DFT results

When GeTeO5 (P21/c) (carriers: electrons) is calculated with HSE06 with spin-orbit coupling where it matters, at 300 K, the electron density-of-states effective mass (HSE06) is 0.30 mₑ.

We ran HSE06 with spin-orbit coupling where it matters, at 300 K on rhombohedral BaSr2(AsO4)2 (R-3m, No. 166) and found that its electron density-of-states effective mass (HSE06) is 0.40 mₑ.

We ran HSE06 with spin-orbit coupling where it matters, at 300 K on C (Fd-3m) and found that its electron density-of-states effective mass (HSE06) is 1.60 mₑ.

We ran HSE06 with spin-orbit coupling where it matters, at 300 K on monoclinic ZnGa4SnSi3O15 (P21/m, No. 11) (carriers: electrons) and found that its electron density-of-states effective mass (HSE06) is 0.47 mₑ.

When monoclinic MgAl4O7 (C2/c, No. 15) (carriers: electrons) is calculated with HSE06 with spin-orbit coupling where it matters, at 300 K, the electron density-of-states effective mass (HSE06) is 0.41 mₑ.

We ran HSE06 with spin-orbit coupling where it matters, at 300 K on trigonal SrCa2O3 (P-3m1, No. 164) and found that its electron density-of-states effective mass (HSE06) is 1.26 mₑ.

When tetragonal Bi2CdO4 (I4/mmm, No. 139) is calculated with HSE06 with spin-orbit coupling where it matters, at 300 K, the electron density-of-states effective mass (HSE06) is 0.36 mₑ.

We ran HSE06 with spin-orbit coupling where it matters, at 300 K on SrSiO2(OH)2 (Cc) and found that its electron density-of-states effective mass (HSE06) is 0.44 mₑ.

We ran HSE06 with spin-orbit coupling where it matters, at 300 K on Ga2GeO5 (Pnnm) and found that its electron density-of-states effective mass (HSE06) is 0.32 mₑ.

We ran HSE06 with spin-orbit coupling where it matters, at 300 K on monoclinic Ga2TaSbO8 (Pc, No. 7) (carriers: electrons) and found that its electron density-of-states effective mass (HSE06) is 0.43 mₑ.

When orthorhombic indium phosphate (InPO4) (Pnma, No. 62) (carriers: electrons) is calculated with HSE06 with spin-orbit coupling where it matters, at 300 K, the electron density-of-states effective mass (HSE06) is 0.42 mₑ.

We ran HSE06 on Zn2SnSiN4 (Pmn21) and found that its electron density-of-states effective mass (HSE06) is 0.25 mₑ, its HSE06 Fermi surface complexity factor for electrons is 1, its me* (HSE06, lightest direction) is 0.24 mₑ, its me* (HSE06, heaviest direction) is 0.29 mₑ, its min[E_CB2(k) − E_CB1(k)] for k near the CBM (HSE06) is 1.95 eV and its assured HSE06 conduction-band complexity factor is 1.